DFT results

r²SCAN ΔSCF on r²SCAN+rVV10 geometries run on amorphous SiO₂ with a surface OH density of 4.1 nm⁻², C atom (in C5H5Hf; bonded to H, 2 C and Hf; one of 5 alike) of the adsorbed product of the step O-H* + (O)2Hf(C5H5)(NMe2)* → (O)3Hf(C5H5)* + HNMe2 (earlier: HfCp(NMe2)3 binds at O-H and loses NMe2 as HNMe2, then the grafted group loses NMe2 as HNMe2 to another O-H), surface coverage 0.69 nm⁻² (remark: its lab check passed, but had no case like this; one small patch, and a learned potential made the glass; the surface is metastable, as it has a lower form; the product may have lower forms) finished: C 1s binding energy (referenced to the vacuum level of the adsorbate-free surface, calibrated to one measured line) = 290.60 eV
PBEsol ΔSCF on r²SCAN+rVV10 geometries run on clean Ru(0001) surface, C atom (bonded to 2 H and 2 C; 3.7 Å above the adsorbate-free surface's top heavy atom; one of 3 alike) of intact adsorbed HexSH, surface coverage 0.99 nm⁻² (remark: its lab check passed, but had no case like this; at best metastable, as a reacted form is lower) finished: binding energy E_b of the carbon 1s level with respect to the Fermi energy after calibration to one experimental line = 284.37 eV
PBEsol ΔSCF on r²SCAN+rVV10 geometries run on HfO₂(-111) (monoclinic, clean surface), C atom (bonded to 3 H and C) of intact adsorbed acetic acid, surface coverage 0.76 nm⁻² (remark: its lab check passed, but had no case like this; at best metastable, as a reacted form is lower) finished: C 1s binding energy (referenced to the vacuum level of the adsorbate-free surface, calibrated to one measured line) = 290.07 eV